Calculated properties

1. tetragonal PbO, sheet, 3-layer: HSE06@PBE electron affinity 2.40 eV
2. WMoSe4 (P-3m1), In substituting for Mo, 1 in 6: PBE+D3(BJ) lattice parameter a 3.312 angstrom, cell length c 25.48 angstrom, mean dopant-site bond length (CN = 6) 2.732 angstrom, ΔV/V (per-atom volumes) 2.057 %
3. sudburyite (PdSb) (P63/mmc), (10-10) surface, 10.6 Å film: DFT-PBEsol vacuum work function 4.62 eV
4. tetragonal InLiO (P4/mmm, No. 123), N replacing O, 1 of 8 replaced: DFT-PBEsol lattice parameter a 3.010 angstrom, cell length c 4.402 angstrom, mean dopant-site bond length (CN = 6) 2.168 angstrom, ΔV/V (per-atom volumes) 0.873 %
5. rhombohedral Zr<sub>2</sub>Pt<sub>2</sub>GeSi (R3m, No. 160), (11-20) face, 4.4 Å slab: DFT-PBE ionization potential 3.90 eV
6. MnCoPtNi (Pmm2), (110) surface, 4.3 Å film: DFT-PBEsol surface energy 2.05 J/m²
7. TaGe2 (P6222), (0001) surface, 9.1 Å film: optB88-vdW electronic density of states near the Fermi level (within about 0.2 eV) 0.823 states/eV per atom
8. Li2Sr2CTe (Pmn21), (100) surface, 4.1 Å film: PBE+D3(BJ) ionization potential 2.02 eV
9. orthorhombic HfO<sub>2</sub> (Pbca, No. 61), (001) face, 15.2 Å slab: DFT-PBE ionization potential 7.23 eV
10. CaMg2Sb2 (P-3m1), (0001) surface, 22.7 Å film: DFT-PBE electron affinity 2.84 eV
11. 2H-SiC (P6<sub>3</sub>mc, No. 186): DFT-r2SCAN (remark: doubtful) mixing energy relative to Si and C in the P63/mmc structure -377.8 meV/atom
12. rhombohedral SnSb<sub>2</sub>Te<sub>4</sub> (R-3m, No. 166), sheet, 1-layer: r2SCAN+rVV10 ionization potential 4.99 eV